Computed values

| crystal | symmetry | system | method | calculated electronic band gap [eV] |
|---|---|---|---|---|
| BaSb3 | P21/c | at 2 GPa | GW (G₀W₀@r2SCAN) | 0.75 |
| ZrTaNb6 | Amm2 | +3.6% shear strain between [001] and [010] | PBEsol | 0.00 |